Calculations on the reaction OH* + Si(nBu)(OH)3 → C4H11O3Si* + H2O (Si(nBu)(OH)3 = butyltrihydroxysilane) on SiOCH, modeled as methylated amorphous SiO2 with 2.8 Si-CH3 and 1.4 OH per nm² (1.45 nm² supercell) with r2SCAN+rVV10 (remark: this method missed its lab check on barriers; one patch of a glass that a learned potential made; the slab may have a lower form) yield a transition-state energy relative to the adsorbed state of 1.44 eV and a transition-state energy relative to the separated reactants of 0.33 eV.